DFT results

With DFT-PBEsol, we obtain for LiCaHfPd (P4/nmm) a D_calc of 6.24 g cm⁻³ and a D(E_F) of 0.61 per eV per atom.